First-principles data

Calculations on a C_Si-Cl_i pair in diamond cubic Si (defect charge -1, Cs symmetry, near-C3v geometry) with RPBE at r2SCAN's lattice yield an average distance between the defect C and its 3 neighbouring Si atoms in a supercell of 64 lattice sites sampled at a single k-point of 1.919 angstrom and a Cl-Si bond distance at the defect in the 64-site cell with one k-point of 2.074 angstrom.